r2SCAN with HSE06 band edges predicts that O vacancy in cubic Y2O3 in Ia-3 (in the growth that favours it most) (remark: further charges may be stable) has a defect formation energy with E<sub>F</sub> halfway between the VBM and CBM of -0.98 eV.
r2SCAN with HSE06 band edges predicts that the point defect Mn<sub>Ta</sub> in Aurivillius-phase CaBi<sub>2</sub>Ta<sub>2</sub>O<sub>9</sub> in Cmc2<sub>1</sub> (at the allowed chemical potentials that minimize its formation energy) (remark: further charges may be stable) has a defect formation energy with E<sub>F</sub> halfway between the VBM and CBM of 0.47 eV.
r2SCAN with HSE06 band edges predicts that the point defect Lu<sub>W</sub> in orthorhombic Lu<sub>2</sub>WO<sub>6</sub> in P2<sub>1</sub>2<sub>1</sub>2<sub>1</sub> (at the allowed chemical potentials that minimize its formation energy) (remark: further charges may be stable) has a defect formation energy with E<sub>F</sub> halfway between the VBM and CBM of 3.81 eV.
r2SCAN with HSE06 band edges gives the point defect Ni<sub>Si</sub> in β-K2SO4-type Ba<sub>2</sub>SiO<sub>4</sub> (at the allowed chemical potentials that minimize its formation energy) a defect formation energy with E<sub>F</sub> halfway between the VBM and CBM of -0.18 eV.
r2SCAN with HSE06 band edges predicts that the point defect Cd<sub>Ag</sub> in monoclinic Ag<sub>2</sub>PO<sub>3</sub>F in C2/c (under growth conditions most conducive to the defect, on the 4a site at (0, 0, 0)) (remark: further charges may be stable) has a defect formation energy with E<sub>F</sub> halfway between the VBM and CBM of 0.61 eV.
r2SCAN with HSE06 band edges predicts that the point defect Tm<sub>Ce</sub> in ceria (CeO<sub>2</sub>) in Fm-3m (at the allowed chemical potentials that minimize its formation energy) (remark: further charges may be stable) has a defect formation energy with E<sub>F</sub> halfway between the VBM and CBM of 0.61 eV.
r2SCAN with HSE06 band edges predicts that the point defect Zn<sub>i</sub> in orthorhombic ordered Mg<sub>0.5</sub>Zn<sub>0.5</sub>O in Pmc2<sub>1</sub> (at the allowed chemical potentials that minimize its formation energy) (remark: further charges may be stable) has a defect formation energy with E<sub>F</sub> halfway between the VBM and CBM of 1.24 eV.
r2SCAN with HSE06 band edges predicts that the point defect Nb<sub>W</sub> in monoclinic YWN<sub>3</sub> in P2<sub>1</sub>/m (in equilibrium with the host's decomposition products) has a defect formation energy with E<sub>F</sub> halfway between the VBM and CBM of 1.24 eV.
r2SCAN with HSE06 band edges gives the point defect Nb<sub>Ti</sub> in monoclinic ordered Hf<sub>0.5</sub>Ti<sub>0.5</sub>O<sub>2</sub> in P2/c (at the allowed chemical potentials that minimize its formation energy) (remark: further charges may be stable) a defect formation energy with E<sub>F</sub> halfway between the VBM and CBM of -0.87 eV.
r2SCAN with HSE06 band edges predicts that the point defect Al<sub>Zn</sub> in rhombohedral BaZn<sub>3</sub>V<sub>2</sub>O<sub>8</sub>(OH)<sub>2</sub> in R-3m (at the allowed chemical potentials that minimize its formation energy) (remark: further charges may be stable; By its imaginary polar vibration the perfect crystal would distort at 0 K, and these numbers are for the undistorted form) has a defect formation energy with E<sub>F</sub> halfway between the VBM and CBM of -0.20 eV.
r2SCAN with HSE06 band edges predicts that the point defect Mo<sub>V</sub> in orthorhombic BiVO<sub>4</sub> in Pbcn (at the allowed chemical potentials that minimize its formation energy) (remark: further charges may be stable) has a defect formation energy with E<sub>F</sub> halfway between the VBM and CBM of -0.71 eV.
r2SCAN with HSE06 band edges predicts that the point defect Nb<sub>Mo</sub> in rhombohedral Y<sub>6</sub>MoO<sub>12</sub> in R-3 (at the allowed chemical potentials that minimize its formation energy) has a defect formation energy with E<sub>F</sub> halfway between the VBM and CBM of 0.17 eV.